Calculated properties

Crystal & Symmetry & System & Theory & Remark & Result \\
\hline
HfZrO4 & Pc & F–Si complex (F(O)–Si(Hf)), polar orthorhombic phase, Hf and Zr in alternate (001) planes, charge 0, spin 1/2, on the O site with 2 Hf and 1 Zr at a mean 2.11 Å, about C1 symmetry, nucleus: O with 1 Si at 1.68 Å, 1 Hf at 2.17 Å and 1 Zr at 2.37 Å, 1.68 Å from the atom with the most spin & PBEsol on HSE06 geometries & this charge is never the stable one & ¹⁷O isotropic hyperfine coupling constant -74.3 MHz; ¹⁷O dipolar hyperfine coupling T (A∥ = a_iso + 2T) -10.3 MHz; ¹⁷O quadrupole coupling constant -3.55 MHz; site spin magnetisation (Voronoi-cell integration) 0.069 electrons \\
rutile TiO2 & - & Mg–vacancy complex (Mg(Ti)–Va(O)), charge -1, spin 1/2, about C1 symmetry, nucleus: O with 2 Ti at 1.83 to 1.97 Å and 1 Mg at 1.97 Å, 1.97 Å from the atom with the most spin & DD-PBE0 on HSE06 geometries & - & ¹⁷O isotropic hyperfine coupling constant 1.90 MHz; ¹⁷O dipolar hyperfine coupling T (A∥ = a_iso + 2T) -0.44 MHz; site spin magnetisation (Voronoi-cell integration) -0.005 electrons \\
hexagonal La2O3 & P-3m1 & Fe on La's site, charge +1, spin 3, about Cs symmetry, nucleus: O with 1 Fe at 1.91 Å and 3 La at 2.50 to 2.62 Å, 1.91 Å from the atom with the most spin & PBEsol on HSE06 geometries & not a gapped ground state in this method & ¹⁷O isotropic hyperfine coupling constant -5.95 MHz; ¹⁷O dipolar hyperfine coupling T (A∥ = a_iso + 2T) -0.78 MHz; ¹⁷O quadrupole coupling constant -1.56 MHz; site spin magnetisation (Voronoi-cell integration) 0.233 electrons \\
α-Al2O3 & R-3c & Ca on Al's site next to Ge on Al's site, charge -1, spin 1/2, about C3 symmetry, nucleus: O with 3 Al at 1.82 to 1.94 Å and 1 Ge at 2.05 Å, 2.05 Å from the atom with the most spin, mean of 3 alike & HSE06 & this charge is never the stable one & ¹⁷O isotropic hyperfine coupling constant -129 MHz; ¹⁷O dipolar hyperfine coupling T (A∥ = a_iso + 2T) -18.7 MHz; ¹⁷O quadrupole coupling constant 2.42 MHz; EFG asymmetry parameter η 0.47; site spin magnetisation (Voronoi-cell integration) 0.116 electrons; PAW-sphere s spin population of the atom 0.014 electrons \\
rutile GeO2 & P42/mnm & F–N complex (F(O)–N(O)), charge +1, spin 1/2, about C2v symmetry, nucleus: O with 3 Ge at 1.88 to 1.92 Å, 2.7 Å from the atom with the most spin, mean of 4 alike & HSE06 & - & ¹⁷O isotropic hyperfine coupling constant -1.45 MHz; ¹⁷O dipolar hyperfine coupling T (A∥ = a_iso + 2T) -2.35 MHz; ¹⁷O quadrupole coupling constant 7.70 MHz; EFG asymmetry parameter η 0.07; site spin magnetisation (Voronoi-cell integration) 0.010 electrons; l = 1 component of the spin population in the atom's PAW sphere 0.009 electrons \\
baddeleyite-type HfO2 & - & S–Ta complex (S(O)–Ta(Hf)), charge -1, spin 1, on the O site with 3 Hf at a mean 2.08 Å, about C1 symmetry, nucleus: O with 3 Hf at 2.13 to 2.18 Å and 1 Ta at 2.19 Å, 2.19 Å from the atom with the most spin & DD-PBE0 on HSE06 geometries & - & ¹⁷O isotropic hyperfine coupling constant -0.16 MHz; ¹⁷O dipolar hyperfine coupling T (A∥ = a_iso + 2T) 2.37 MHz; ¹⁷O quadrupole coupling constant 0.64 MHz; site spin magnetisation (Voronoi-cell integration) 0.082 electrons \\
baddeleyite (ZrO2) & - & Ti–vacancy complex (Ti(Zr)–Va(O)), charge 0, spin 1, on the O site with 3 Zr at a mean 2.09 Å, about C1 symmetry, nucleus: O with 4 Zr at 2.13 to 2.36 Å, 4.38 Å from the atom with the most spin & DD-PBE0 on HSE06 geometries & - & ¹⁷O isotropic hyperfine coupling constant -2.62 MHz; ¹⁷O dipolar hyperfine coupling T (A∥ = a_iso + 2T) -1.69 MHz; ¹⁷O quadrupole coupling constant -0.77 MHz; site spin magnetisation (Voronoi-cell integration) 0.056 electrons \\
rutile SnO2 & P42/mnm & F–In complex (F(O)–In(Sn)), charge +1, spin 1/2, about Cs symmetry, nucleus: O with 2 Sn at 2.17 to 2.18 Å and 1 In at 2.29 Å, with the most spin & r²SCAN on HSE06 geometries & in a test radical the isotropic part was over 25% off the all-electron value & ¹⁷O isotropic hyperfine coupling constant -78.2 MHz; ¹⁷O dipolar hyperfine coupling T (A∥ = a_iso + 2T) -99.4 MHz \\